First-principles data

[Stillinger-Weber (force field)] Zn3SeTe2 in Imm2: shear modulus (Hill average) = 28.30 GPa, Young's modulus (Hill average) = 74.73 GPa, Poisson's ratio (Hill average) = 0.320, longitudinal speed of sound in a polycrystal = 4.390 km/s, transverse speed of sound in a polycrystal = 2.258 km/s, elastic Debye temperature = 252.7 K
[DFT-r2SCAN] NaMgSb in P4/nmm: shear modulus (Hill average) = 17.86 GPa, Young's modulus (Hill average) = 44.56 GPa, elastic constant C11 = 68.84 GPa, elastic constant C12 = 4.91 GPa, elastic constant C13 = 15.68 GPa
[rigid-ion Morse (force field)] alpha-quartz silicon dioxide: shear modulus (Hill average) = 40.73 GPa, Young's modulus (Hill average) = 90.07 GPa, elastic constant C11 = 86.59 GPa, elastic constant C12 = 8.89 GPa, elastic constant C13 = 11.80 GPa, elastic constant C33 = 106.4 GPa [lab value: shear modulus 45 GPa (quartz), Young's modulus 76 GPa (quartz, single crystal, whisker, along whisker axis), C11 86.8 GPa (quartz, trigonal, single crystal, 298 K), C12 6.99 GPa (α-quartz, single crystal, 298 K), C13 11.91 GPa (quartz, single crystal, constant electric field), C33 107.7 GPa (quartz, single crystal, adiabatic)]
[PET-OMAD-S (machine-learned potential)] PbBi in P4/mmm: shear modulus (Hill average) = 9.35 GPa, Young's modulus (Hill average) = 26.40 GPa, elastic constant C11 = 66.51 GPa, elastic constant C12 = 35.57 GPa, elastic constant C13 = 46.42 GPa, elastic constant C33 = 59.26 GPa
[DFT-PBE] CuPt-ordered GaP0.5As0.5, fixed Al2PAs cell: shear modulus (Hill average) = 45.90 GPa, Young's modulus (Hill average) = 112.9 GPa, elastic constant C11 = 138.2 GPa, elastic constant C12 = 39.34 GPa, elastic constant C13 = 31.09 GPa
[DFT-PBEsol] copper aluminum telluride in P3m1 (remark: doubtful): shear modulus (Hill average) = 14.58 GPa, Young's modulus (Hill average) = 40.18 GPa, elastic constant C11 = 73.39 GPa, elastic constant C12 = 56.94 GPa, elastic constant C13 = 31.26 GPa, elastic constant C33 = 109.9 GPa
[MACE-MPA-0 (machine-learned potential)] Au2CuSn3 in C2/m: shear modulus (Hill average) = 18.70 GPa, Young's modulus (Hill average) = 51.70 GPa, Poisson's ratio (Hill average) = 0.382, longitudinal speed of sound in a polycrystal = 3.122 km/s, transverse speed of sound in a polycrystal = 1.363 km/s, elastic Debye temperature = 162.6 K
[PET-OMat-S (machine-learned potential)] In2AuSb3 in Cc: shear modulus (Hill average) = 3.85 GPa, Young's modulus (Hill average) = 11.20 GPa, highest zone-centre vibration of the computed cell = 152.7 cm⁻¹, energy relative to the Imm2 order = -1.607 meV/atom, Poisson's ratio (Hill average) = 0.453, longitudinal speed of sound in a polycrystal = 2.645 km/s